{"formula": "bare (0001) surface of α-Al2O3", "case": "reaction Al(OiPr)3* + 3 H* (on O) → Al vacancy holding 3 H + Al(OiPr)3(g) at a top Al atom (originally bonded to 3 O), 1.37 nm² cell", "xc": "r2SCAN+rVV10", "remark": "not checked against measurements", "E_des of the etch product [eV]": 7.62}
{"formula": "fluorinated monoclinic ZrO2(-111), with 18.0 F per nm²", "case": "reaction ZrBr4* → Zr vacancy + ZrBr4(g) at a top Zr atom (originally bonded to 6 F; already out on the surface, 6.4 Å from its lattice site), in a rebuilt form of the surface, 1.33 nm² cell", "xc": "rev-vdW-DF2//r2SCAN+rVV10", "remark": "not checked against measurements; a state may be metastable; the surface has many rebuilt forms, and lower ones may exist; the surface is metastable, as it has a lower form", "E_des of the etch product [eV]": 1.79}
{"formula": "F-covered bixbyite In2O3(111) with 3.4 F atoms per nm²", "case": "reaction In(dmae)3* → In vacancy + In(dmae)3(g) (dmae = 2-dimethylaminoethoxide) at a top In atom (originally bonded to 3 O and 3 F), 1.78 nm² cell", "xc": "HSE06-D3(BJ)//r2SCAN+rVV10", "remark": "not checked against measurements; a state may be metastable; crowded by its periodic images", "E_des of the etch product [eV]": 6.34}
{"formula": "NiCl2 (10-14) with one NiCl2 unit added", "case": "reaction NiI2* → NiI2(g) at the added Ni atom (originally bonded to 4 Cl), 1.44 nm² cell", "xc": "r2SCAN+rVV10", "remark": "not checked against measurements; a lower magnetic state may exist", "E_des of the etch product [eV]": 1.48}
{"formula": "CuCl(110) surface", "case": "reaction Cu(PEt3)* + Cl* → Cu vacancy + CuCl(PEt3)(g) at a top Cu atom (originally bonded to 3 Cl), 1.60 nm² cell", "xc": "rev-vdW-DF2//r2SCAN+rVV10", "remark": "not checked against measurements; the whole slab distorted, so it may not be the real surface", "E_des of the etch product [eV]": 1.72}
{"formula": "HfF4(100) surface", "case": "reaction Hf(dmae)2* + 2 F* → Hf vacancy + HfF2(dmae)2(g) (dmae = 2-dimethylaminoethoxide) at a top Hf atom (originally bonded to 6 F), 1.52 nm² cell", "xc": "RPBE//r2SCAN+rVV10", "remark": "not checked against measurements; a state may be metastable", "E_des of the etch product [eV]": 0.32}
{"formula": "6-coordinate surface site on α-AlF3(01-12)", "case": "reaction Al(tfac)2* + F* → Al vacancy + AlF(tfac)2(g) (tfac = trifluoroacetylacetonate) at a top Al atom (originally bonded to 6 F), 1.92 nm² cell", "xc": "rev-vdW-DF2//r2SCAN+rVV10", "remark": "not checked against measurements; a state may be metastable", "E_des of the etch product [eV]": 4.82}
{"formula": "SnF4(001) surface", "case": "reaction Sn(tfac)2* + 2 F* → Sn vacancy + SnF2(tfac)2(g) (tfac = trifluoroacetylacetonate) at a top Sn atom (originally bonded to 6 F), 1.65 nm² cell", "xc": "RPBE//r2SCAN+rVV10", "remark": "not checked against measurements", "E_des of the etch product [eV]": 0.50}
{"formula": "β-ZrF4(100) with one added ZrF4 unit", "case": "reaction Zr(OiPr)2* + 2 F* → ZrF2(OiPr)2(g) at the added Zr atom (originally bonded to 6 F), 1.54 nm² cell", "xc": "RPBE//r2SCAN+rVV10", "remark": "not checked against measurements; a state may be metastable", "E_des of the etch product [eV]": -0.41}
{"formula": "amorphous HfOF2", "case": "reaction Hf(C2H5)4* → Hf vacancy + Hf(C2H5)4(g) at a top Hf atom (originally bonded to 6 F), 1.39 nm² cell", "xc": "rev-vdW-DF2//r2SCAN+rVV10", "remark": "not checked against measurements; one site of one small amorphous model", "E_des of the etch product [eV]": 1.70}
{"formula": "YF3(010) with one added YF3 unit", "case": "reaction Y(CH3)* + 2 F* → YF2(CH3)(g) at the added Y atom (originally bonded to 6 F), 1.66 nm² cell", "xc": "RPBE//r2SCAN+rVV10", "remark": "not checked against measurements", "E_des of the etch product [eV]": 1.86}
{"formula": "clean (100) surface of NiO", "case": "reaction NiCl2(PMe3)2* + 2 H* (on O) → Ni vacancy holding 2 H + NiCl2(PMe3)2(g) at a top Ni atom (originally bonded to 5 O), 1.38 nm² cell", "xc": "RPBE//r2SCAN+rVV10", "remark": "not checked against measurements; another spin state is close in energy", "E_des of the etch product [eV]": -0.56}
{"formula": "MnCl2(10-14) surface", "case": "reaction Mn(OCH3)* + Cl* → Mn vacancy + MnCl(OCH3)(g) at a top Mn atom (originally bonded to 5 Cl), 1.58 nm² cell", "xc": "HSE06-D3(BJ)//r2SCAN+rVV10", "remark": "not checked against measurements", "E_des of the etch product [eV]": 3.35}
{"formula": "α-phase PdCl2(110)", "case": "reaction Pd(NMe3)2* + 2 Cl* → Pd vacancy + PdCl2(NMe3)2(g) at a top Pd atom (originally bonded to 4 Cl), 1.55 nm² cell", "xc": "rev-vdW-DF2//r2SCAN+rVV10", "remark": "not checked against measurements; a state may be metastable", "E_des of the etch product [eV]": 2.15}
{"formula": "fluorinated rutile SnO2(110), with 9.3 F per nm²", "case": "reaction Sn(dmae)3* + F* → Sn vacancy + SnF(dmae)3(g) (dmae = 2-dimethylaminoethoxide) at a top Sn atom (originally bonded to 5 O and 1 F), 1.29 nm² cell", "xc": "HSE06-D3(BJ)//r2SCAN+rVV10", "remark": "not checked against measurements; a state may be metastable; crowded by its periodic images; sensitive to the slab's thickness", "E_des of the etch product [eV]": 4.08}
{"formula": "MgF2(110) surface", "case": "reaction Mg(Me2amd)* + F* → Mg vacancy + MgF(Me2amd)(g) (Me2amd = N,N'-dimethylacetamidinate) at a top Mg atom (originally bonded to 5 F), 1.58 nm² cell", "xc": "RPBE//r2SCAN+rVV10", "remark": "not checked against measurements", "E_des of the etch product [eV]": 3.13}
{"formula": "MgCl2(10-14)", "case": "reaction Mg(SMe2)* + 2 Cl* → Mg vacancy + MgCl2(SMe2)(g) at a top Mg atom (originally bonded to 5 Cl), 1.56 nm² cell", "xc": "HSE06-D3(BJ)//r2SCAN+rVV10", "remark": "not checked against measurements", "E_des of the etch product [eV]": 3.41}
{"formula": "CoCl2(10-14)", "case": "reaction Co(OH)* + Cl* → Co vacancy + CoCl(OH)(g) at a top Co atom (originally bonded to 5 Cl), 1.49 nm² cell", "xc": "HSE06-D3(BJ)//r2SCAN+rVV10", "remark": "not checked against measurements", "E_des of the etch product [eV]": 3.46}
{"formula": "InF3(01-12) surface", "case": "reaction In(tfac)* + 2 F* → In vacancy + InF2(tfac)(g) (tfac = trifluoroacetylacetonate) at a top In atom (originally bonded to 6 F), 1.17 nm² cell", "xc": "RPBE//r2SCAN+rVV10", "remark": "not checked against measurements", "E_des of the etch product [eV]": 2.44}
{"formula": "fivefold-coordinated site on GaF3(01-12)", "case": "reaction Ga(CO)* + 3 F* → Ga vacancy + GaF3(CO)(g) at a top Ga atom (originally bonded to 5 F), 2.01 nm² cell", "xc": "ωB97M-V//r2SCAN+rVV10", "remark": "not checked against measurements", "E_des of the etch product [eV]": 4.90}
{"formula": "NiF2(110)", "case": "reaction Ni(C2H5)* + F* → Ni vacancy + NiF(C2H5)(g) at a top Ni atom (originally bonded to 5 F), 1.20 nm² cell", "xc": "r2SCAN+rVV10", "remark": "not checked against measurements; another spin state is close in energy", "E_des of the etch product [eV]": 4.54}
{"formula": "amorphous SiO2 with 1.4 free OH per nm²", "case": "reaction Si(OiPr)4* + 4 H* (on O) → Si vacancy holding 4 H + Si(OiPr)4(g) at a top Si atom (originally bonded to 4 O), 1.45 nm² cell", "xc": "HSE06-D3(BJ)//r2SCAN+rVV10", "remark": "not checked against measurements; a state may be metastable; another Si also takes a fifth neighbour, which the equation doesn't show; one patch of a glass that a learned potential made; the site is in a strained three-membered ring; the surface is metastable, as it has a lower form", "E_des of the etch product [eV]": 1.35}
{"formula": "adsorbate-free Y2O3(111) (bixbyite)", "case": "reaction YCl3(en)* + 3 H* (on O) → Y vacancy holding 3 H + YCl3(en)(g) (en = ethylenediamine) at a top Y atom (originally bonded to 5 O), 1.94 nm² cell", "xc": "r2SCAN+rVV10", "remark": "not checked against measurements; a state may be metastable", "E_des of the etch product [eV]": 6.25}
{"formula": "ScF3(100) at its fivefold site", "case": "reaction Sc(dmae)* + 2 F* → Sc vacancy + ScF2(dmae)(g) (dmae = 2-dimethylaminoethoxide) at a top Sc atom (originally bonded to 5 F), 1.62 nm² cell", "xc": "rev-vdW-DF2//r2SCAN+rVV10", "remark": "not checked against measurements; includes a rearrangement of the surface; the vacancy's form may be peculiar to r2SCAN+rVV10", "E_des of the etch product [eV]": 5.23}